Computed values

Compound, Space group, System, measured, Method, Remark, Result
H2 K1 Pd1 Rb1, I4mm, -, -, DFT (r2SCAN), -, directional harmonic mean hole mass ⟨1/mh*⟩⁻¹ 1.431 m_e
Lu3 Mg1 O1, Pm-3m, biaxially strained by +1% in the (111) plane, -, hybrid DFT (HSE06), without LO-TO splitting, maximum zone-center phonon frequency (no LO-TO splitting) 339 cm⁻¹
Al4 As1 Sb3, P3m1, -, -, DFT (PBEsol), -, θD from the mean sound velocity 294.6 K
Hf1 O3 Sn1, R3m, -, -, WC, -, electron effective mass 0.38 m_e
Ga3 La1 Zn2, P6/mmm, -, -, DFT (r2SCAN), -, "density 7.014 g/cm³; average nearest-neighbor distance 2.731 Å; a-axis lattice constant 5.630 Å; lattice constant c 4.130 Å; ⟨dNN⟩ (Zn site, 6-fold coordination) 2.628 Å"
Al1 In1 Sc3 Zn1, I4/mmm, -, -, DFT (r2SCAN), -, formation energy from the elements -0.48 eV per atom
TiOs2Sn, Fm-3m, on the lattice of TiOs2Ge, -, DFT (PBEsol), -, density of states within about 0.2 eV of the Fermi energy 0.071 states/eV per atom
Cd3 Hg2 S2 Te3, Imm2, -, -, HISS, -, computed Eg 0.96 eV
Al1 Cu3 In2 O6, C2/m, -, -, PET-OMat-S (machine-learned potential), -, atomic volume 12.8 A^3/atom
B1 K1 O2, I-42d, -, "B1 K1 O2 (hexagonal, R-3c): refractive index = 1.526 (at 589 nm, in the basal plane)", SOGGA, -, average ε∞ 3.131; direction-averaged n(0) 1.770; ne − no -0.008
Zr2BC, Amm2, -, -, PET-MAD-S 1.6 (machine-learned potential), -, shear modulus (VRH average) 128.5 GPa; isotropic Young's modulus in the Voigt–Reuss–Hill (VRH) scheme 311.5 GPa; ν (Hill average) 0.212; polycrystalline longitudinal elastic wave velocity vl 7.218 km s⁻¹; vt (polycrystal) 4.363 km s⁻¹; θD from the mean sound velocity 616.7 K
Pd2SiGeS8, P-1, -, -, r²SCAN+rVV10, doubtful: it includes the strain energy of another functional's geometry, formation energy from the elements -0.48 eV per atom